Simulation summary

a single Co adatom on two layers of pseudomorphic Nb on Mo(110) | RPBE (remark: not checked against measurements; functionals disagree on its spin; the added element's arrangement is assumed) | hopping diffusion barrier in the easiest direction 0.345 eV
non-crystalline In-Zn oxide of metal composition In:Zn = 1:5, Zn atom (bonded to 4 O at 1.93 to 1.99 Å), no defects, quench #3 | LAK on r2SCAN geometries (remark: such values missed their lab check; a learned potential made the glass) | quadrupole coupling C_Q of ⁶⁷Zn -13.7 MHz
4H-SiC in P63mc, C on Si's site next to vanadium (V, which isn't a vacancy) on Si's site, 4H polytype, charge +1, Cs symmetry, atom: the defect's C, with 4 C as neighbours | DFT (r2SCAN) (remark: the defect has a further local mode, which wasn't calculated) | single-atom (Einstein) wavenumber (stiffest axis, with all other atoms held) 693 cm-1 | single-atom (Einstein) wavenumber (middle axis, with all other atoms held) 684 cm-1 | single-atom (Einstein) wavenumber (softest axis, with all other atoms held) 677 cm-1
amorphous 4:1:1 indium-gallium-zinc oxide, O atom (neighbours In at 2.11 Å (which has 5 O), In at 2.21 Å (6 O), In at 2.36 Å (6 O), In at 2.45 Å (4 O); 3.62 Å from the defect) at an O vacancy holding one H (charge -1; as H on metal; the missing O was bonded to 1 In and 2 Ga; nearest metals Ga at 1.6 Å, In at 1.7 Å, Ga at 2.1 Å, In at 3.5 Å and In at 3.6 Å) | LAK ΔSCF on r2SCAN geometries (remark: not checked against measurements; a learned potential made the glass; it may ionize in a larger cell; metals trap two of the electrons, and in HSE06 such forms are almost never as stable as charge +1; without the cell's charged background, about 0.2 eV higher per unit of positive charge) | core-level O 1s binding-energy shift (relative to its element's mean in the defect-free film) -0.43 eV
otherwise H-covered Si(110), reaction SnH3* + H* → SnH2* + H2(g) (elimination from an adsorbed fragment; the group's H leaves with the other site's H) at two bonded surface atoms (Si-SnH3 and Si-H), 1.25 nm² cell | HSE06-D3(BJ)//r2SCAN+rVV10 with a CCSD(T) cluster correction (remark: not checked against measurements; the path's product lies well above the lowest) | reverse barrier (from the adsorbed products) 0.20 eV
amorphous In-Zn oxide (In:Zn = 2:1), O atom (bonded to 3 In and 1 Zn; 3.95 Å from the defect) at an O vacancy (charge 0; the missing O was bonded to 3 In; nearest metals In at 1.6 Å, In at 2.0 Å, In at 2.1 Å, Zn at 3.6 Å and Zn at 3.6 Å) | HSE06 on r2SCAN geometries (remark: such values missed their lab check; a learned potential made the glass) | quadrupole coupling C_Q of ¹⁷O 5.56 MHz
the aqueous oxidation of the Si-Si bond of Si(SiH3)F2-SiH3 (a cluster model of silicon) by H2O2, 4 further explicit waters, etchant at 1 mol/L, multistep oxidation | LC-ωPBE-D3(BJ)/SMD//B3LYP-D4 (remark: this method missed its lab check) | Gibbs energy of the reactant complex relative to the separated reactants (25 °C) 27.0 kJ/mol | Gibbs energy of the first transition state relative to the separated reactants (Si-O forms and H transfer, 25 °C) 34.1 kJ/mol | Gibbs energy of the intermediate relative to the separated reactants (adduct, 25 °C) 35.1 kJ/mol | Gibbs energy of the second transition state relative to the separated reactants (Si-O forms, Si-Si breaks, O-O breaks and H transfer, 25 °C) 73.7 kJ/mol | Gibbs energy of the product complex relative to the separated reactants (25 °C) -513.8 kJ/mol
amorphous InGaZnO4 with a low mass density of 5.53 g cm⁻³, O atom (bonded to 1 In and 3 Zn; 3.71 Å from the defect) at interstitial H (charge +1; as a hydroxyl; nearest metals Zn at 2.4 Å, Ga at 2.7 Å, Zn at 2.8 Å, Ga at 2.8 Å and Zn at 2.9 Å) | DFT (r2SCAN) (remark: such values missed their lab check; a learned potential made the glass) | quadrupole coupling C_Q of ¹⁷O 2.95 MHz | field-gradient asymmetry η 0.13